Task: estimate the r2SCAN+rVV10 result for a surface Zr atom (bonded to 6 O; 1.4 Å below the adsorbate-free surface's top heavy atom) beside intact adsorbed NH3 on hydroxylated monoclinic ZrO2(-111), with 4.5 bridging OH per nm² (coverage 0.75 per nm²) (remark: a bond of the surface opens).
Answer: shortest Zr-O bond distance 1.97 Å and longest Zr–O bond 2.20 Å